compound  space group  method  remark  formation enthalpy [eV/atom]
ordered Ga$_{0.8}$Al$_{0.2}$P  Cm  WC  doubtful: it includes the strain energy of another functional's geometry  -0.43